[r2SCAN with semicore states] amorphous InGaZnO4, In atom (bonded to 6 O at 2.02 to 2.38 Å), defect-free, quenched sample 6 (remark: such values missed their lab check, which had only other elements; a learned potential made the glass): C_Q(¹¹⁵In) = -328 MHz